Computed values

Compound & Symmetry & Method & Result \\
\hline
W2AlN3 & P3m1 & PET-OMAD-S (machine-learned potential) & elastic stiffness constant C$_{44}$ 53.00 GPa \\
monoclinic Ti$_{3}$ZrN$_{4}$ & No. 12 & PET-OMat-S (machine-learned potential) & ΔH$_{f}$ -1.75 eV per atom \\